Computed values

When ScTiIn (space group Cmcm, No. 63) is calculated with r2SCAN, the incompressibility is 81 GPa.

When LaIr2Sn2 (space group I4/mmm, No. 139) is calculated with r2SCAN, the L* is 74, the a* value is -4, the color parameter b* is -1 and the chroma (C*ab) is 4.

When Zn2Ga3Al (space group P21/m, No. 11) is calculated with r2SCAN, the average volume of zinc atoms by Bader partitioning is 17.0 Å3, the average volume of gallium atoms by Bader partitioning is 20.4 Å3 and the average volume of aluminum atoms by Bader partitioning is 13.0 Å3.

We ran r2SCAN on Sc4PdCu2Zn (space group R-3m) and found that its DOS at EF is 0.57 per eV per atom.